crystal & method & remark & result \\
\hline
HfRu (110) [Pm-3m] on a Ge (110) [Fd-3m] substrate & r2SCAN+rVV10 with HSE06 band edges & this method failed a lab check: a barrier's change between two metals on one substrate & n-type Schottky barrier 0.52 eV; p-type Schottky barrier 0.15 eV \\
Si (111)–NbNi3 interface & r2SCAN with HSE06 band edges & this method failed its lab check & n-type Schottky barrier 0.59 eV; p-type Schottky barrier 0.53 eV \\
Cu3Au(111) on Sr-ended SrHfO3(010) (orthorhombic perovskite structure) & r2SCAN+rVV10 with HSE06 band edges & - & n-type Schottky barrier 2.65 eV \\
CoB (001) [Pnma] on a La2Si2O7 (001) [P21/c] substrate & r2SCAN+rVV10 with HSE06 band edges & this method failed a lab check: a barrier's change between two metals on one substrate & n-type Schottky barrier 3.11 eV; p-type Schottky barrier 3.84 eV \\
CoGa3 (001) [P42/mnm] on an AcOCl (001) [P4/nmm] substrate & r2SCAN+rVV10 with HSE06 band edges & this method failed a lab check: a barrier's change between two metals on one substrate & n-type Schottky barrier 1.98 eV; p-type Schottky barrier 3.72 eV \\
PtCoO2 (0001) [R-3m] on a Ta2O5 (100) [C2/c] substrate & r2SCAN+rVV10 with HSE06 band edges & this method failed a lab check: a barrier's change between two metals on one substrate & n-type Schottky barrier 2.03 eV; p-type Schottky barrier 2.66 eV \\
Ti2GaN (10-10) [P63/mmc] on an InGaO3 (0001) [P63/mmc] substrate & r2SCAN+rVV10 with HSE06 band edges & this method failed a lab check: a barrier's change between two metals on one substrate & n-type Schottky barrier -0.50 eV; p-type Schottky barrier 3.80 eV \\
Pmmn TaNi3(010) on P42/mnm FeGa3(001) & r2SCAN+rVV10 with HSE06 band edges & this method failed a lab check: a barrier's change between two metals on one substrate & n-type Schottky barrier 0.58 eV; p-type Schottky barrier 0.34 eV \\